DFT results

compound, space group, method, remark, electron effective mass m* [mₑ]
Zn6S3TeSe2, "C2, No. 5", LDA, -, 0.11
Sn2HfS2Se4, "P3m1, No. 156", r2SCAN+D3(BJ), -, 0.44
InBN2, "P-4m2, No. 115", r2SCAN, -, 0.18
Mg2ZnSe2Te, "I-4m2, No. 119", HSE06, -, 0.18
AuRhS2, "R-3m, No. 166", HISS, -, 0.39
Ga2AlAs3, "Cmc21, No. 36", r2SCAN, -, 0.12
NaSrBi, "F-43m, No. 216", PBEsol, -, 0.11
Ag2SbAlTe4, "I-4, No. 82", r2SCAN, -, 0.54
ordered BiSeI0.25Br0.75, "Cm, No. 8", rVV10, -, 0.22
CdGa4P4Se, R3m, HISS, -, 0.31
ordered Cd0.25Zn0.75Te0.5Se0.5, "Amm2, No. 38", r2SCAN, -, 0.11
Ba2MgCl6, "P-62m, No. 189", TASK, -, 0.59
HfSnS2Se2, "Imm2, No. 44", MS0, -, 0.17
CsRb2ReO4, I-4, HSE06, doubtful, 1.21
Cu2AlBSe4, "I-4, No. 82", LDA, -, 0.13
CdBe2S2Se, "C222, No. 21", LDA, -, 0.31